DFT results

| Compound | Space group | Functional | Momentum-space separation Δk of the Weyl nodes nearest the Fermi energy from HSE06 [Å⁻¹] | log10 conduction-band electron density (cm⁻³, HSE06, T = 300 K) |
|---|---|---|---|---|
| ikunolite (Bi4S3) | R-3m | HSE06 with spin-orbit coupling | 0.00 | 20.1 |